Cu(111) under a methylated silica monolayer that faces it with 4 metal-bound oxygens per Si8O12 cell (a proxy for a low-k dielectric) was studied in rev-vdW-DF2 (remark: not checked against measurements; an idealized interface), where its energy gained as the hydroxylated monolayer bonds to the metal and releases H2 (positive if favorable) equals 0.168 J/m².